First-principles data

Q: What does r2SCAN meta-GGA give for a neutral vacancy on the Ti sublattice (site 2 of 4) in Ti₉ZnIn₂ in P4/mmm, No. 123 (24-atom cell)?
A: The density of electronic states g(E) within roughly 0.4 eV on either side of the Fermi level is 1.226 states/eV per atom.

Q: What does DFT-LDA give for CsCl-type RhIn?
A: The density of electronic states g(E) within roughly 0.4 eV on either side of the Fermi level is 0.488 states/eV per atom.

Task: estimate the DFT (PBEsol) result for Mg substituting for Ti (6-fold site) in Ti3AlC2 in P63/mmc (1 in 24).
Answer: density of electronic states g(E) within roughly 0.4 eV on either side of the Fermi level 0.317 states/eV per atom

Task: estimate the rev-vdW-DF2 result for Mg₁₅Y in P6̄m2, No. 187.
Answer: density of electronic states g(E) within roughly 0.4 eV on either side of the Fermi level 0.448 states/eV per atom

Task: estimate the r²SCAN+D3(BJ)-ATM result for Al-site Ge in Ca₃Al₂Si₂ in C2/m, No. 12 (1 in 10).
Answer: density of electronic states g(E) within roughly 0.4 eV on either side of the Fermi level 0.287 states/eV per atom

Task: estimate the DFT (PBEsol) result for Ti₃TaAl₂C₂ in P3m1, No. 156.
Answer: density of electronic states g(E) within roughly 0.4 eV on either side of the Fermi level 0.376 states/eV per atom

Task: estimate the DFT (PBEsol) result for ZrPtPdIn in F-43m.
Answer: density of electronic states g(E) within roughly 0.4 eV on either side of the Fermi level 0.569 states/eV per atom

Q: What does DFT (PBEsol) give for Au-site Ni (8-fold site) in Ca₂Au₃Zn₄Sn in C222, No. 21 (1 in 9)?
A: The density of electronic states g(E) within roughly 0.4 eV on either side of the Fermi level is 0.418 states/eV per atom.

Task: estimate the r2SCAN meta-GGA result for Zr₄AlAs in P4/mcc, No. 124.
Answer: density of electronic states g(E) within roughly 0.4 eV on either side of the Fermi level 0.599 states/eV per atom

Task: estimate the OFR2 result for Mo-site Ag in Mo₃Al₂C in P4₁32, No. 213 (1 in 12).
Answer: density of electronic states g(E) within roughly 0.4 eV on either side of the Fermi level 0.599 states/eV per atom

Task: estimate the HSE06 hybrid DFT result for Ca₂Ru₂O₇ in I4₁/amd, No. 141.
Answer: density of electronic states g(E) within roughly 0.4 eV on either side of the Fermi level 0.447 states/eV per atom

Task: estimate the WC result for Sc3CuZnCd2Si2 in Amm2.
Answer: density of electronic states g(E) within roughly 0.4 eV on either side of the Fermi level 0.378 states/eV per atom

Task: estimate the r²SCAN-L result for Ta substituting for Sr in SrLaSi4 in I-4m2 (1 in 9).
Answer: density of electronic states g(E) within roughly 0.4 eV on either side of the Fermi level 0.359 states/eV per atom

Q: What does DFT (PBEsol) give for V₃Cu in Pm3̄n, No. 223?
A: The density of electronic states g(E) within roughly 0.4 eV on either side of the Fermi level is 1.358 states/eV per atom, the spin polarization near EF is 4.49 % and the maximum site-projected spin moment is 0.181 μ_B.

Task: estimate the DFT-LDA result for Ge₂C in I4₁/amd, No. 141.
Answer: density of electronic states g(E) within roughly 0.4 eV on either side of the Fermi level 0.166 states/eV per atom

Task: estimate the SOGGA result for a neutral Co-on-Mn antisite in Ti₂MnIr₂CoAl₂ in P4̄m2, No. 115 (32-atom cell) (remark: doubtful).
Answer: density of electronic states g(E) within roughly 0.4 eV on either side of the Fermi level 0.439 states/eV per atom, spin polarization near EF 37.70 %, total spin moment per cell 2.036 μ_B and maximum site-projected spin moment 0.778 μ_B

Task: estimate the OFR2 result for PdAuCu₂Sn₂ in Imma, No. 74 (remark: doubtful).
Answer: density of electronic states g(E) within roughly 0.4 eV on either side of the Fermi level 0.356 states/eV per atom

Task: estimate the DFT-LDA result for NbIr in P4/mmm.
Answer: density of electronic states g(E) within roughly 0.4 eV on either side of the Fermi level 0.831 states/eV per atom

Q: What does v2-sregTM give for Y3Ir2Pd in Cmmm?
A: The density of electronic states g(E) within roughly 0.4 eV on either side of the Fermi level is 0.463 states/eV per atom.

Q: What does r2SCAN meta-GGA give for a neutral Sc vacancy in Sc2Co3Si in P63/mmc (36-atom cell)?
A: The density of electronic states g(E) within roughly 0.4 eV on either side of the Fermi level is 1.014 states/eV per atom.

Task: estimate the N12 result for a neutral Au vacancy in Ni2AuCu in I-4m2 (32-atom cell).
Answer: density of electronic states g(E) within roughly 0.4 eV on either side of the Fermi level 1.437 states/eV per atom, spin polarization near EF -22.92 %, total spin moment per cell 3.574 μ_B and maximum site-projected spin moment 0.270 μ_B

Q: What does HISS give for Sr-site Y in Sr₂CaAg₂ in P4/mbm, No. 127 (1 in 12)?
A: The density of electronic states g(E) within roughly 0.4 eV on either side of the Fermi level is 0.600 states/eV per atom.

Task: estimate the HSE06 hybrid DFT result for S-site O in cobalt arsenide sulfide (CoAsS) in Pmn2₁, No. 31 (1 in 8).
Answer: density of electronic states g(E) within roughly 0.4 eV on either side of the Fermi level 0.006 states/eV per atom

Task: estimate the HSE06 hybrid DFT result for P-site Cl in TaCo₂P₂ in P3̄m1, No. 164 (1 in 12).
Answer: density of electronic states g(E) within roughly 0.4 eV on either side of the Fermi level 0.357 states/eV per atom

Q: What does r²SCAN+SOC give for neutral interstitial Sn in Rh₂ZnSn₄ in R3̄m, No. 166 (28-atom cell)?
A: The density of electronic states g(E) within roughly 0.4 eV on either side of the Fermi level is 0.371 states/eV per atom.

Task: estimate the HSE06 hybrid DFT result for FeCo₇Pd₄ in P3m1, No. 156.
Answer: density of electronic states g(E) within roughly 0.4 eV on either side of the Fermi level 0.314 states/eV per atom, spin polarization near EF -27.34 % and maximum site-projected spin moment 3.302 μ_B

Q: What does r²SCAN+D3(BJ)-ATM give for BaMg4GeSi2 in P4/mmm?
A: The density of electronic states g(E) within roughly 0.4 eV on either side of the Fermi level is 0.141 states/eV per atom.

Q: What does r2SCAN meta-GGA give for Si-site Ga (next to 6 Ti) in WTi₅C₄Si₂ in P3m1, No. 156 (1 in 8)?
A: The density of electronic states g(E) within roughly 0.4 eV on either side of the Fermi level is 0.290 states/eV per atom.

Task: estimate the DFT (PBEsol) result for La₂Ir₂Ni in C2/m, No. 12.
Answer: density of electronic states g(E) within roughly 0.4 eV on either side of the Fermi level 0.663 states/eV per atom

Task: estimate the vdW-DF-cx result for a neutral Rh-on-Ge antisite (5-fold site) in La₂Rh₄AlGe₃ in P4̄m2, No. 115 (30-atom cell).
Answer: density of electronic states g(E) within roughly 0.4 eV on either side of the Fermi level 0.623 states/eV per atom

Q: What does BEEF-vdW give for a neutral vacancy on the Cu sublattice in Pd₇Cu₂ in P3̄1m, No. 162 (27-atom cell)?
A: The density of electronic states g(E) within roughly 0.4 eV on either side of the Fermi level is 1.364 states/eV per atom.

Task: estimate the DFT (PBEsol) result for Ta2Ti3WMo10 in Pmmm.
Answer: density of electronic states g(E) within roughly 0.4 eV on either side of the Fermi level 0.806 states/eV per atom, Voigt–Reuss–Hill shear modulus 85.63 GPa, E_Hill 229.6 GPa, highest Gamma-point phonon wavenumber of the calculated cell 295.1 cm-1, mixing energy relative to TaW₂Mo₅ and TaTi₂Mo₅ in the P42/mmc structure -25.61 meV/atom and VRH Poisson's ratio 0.341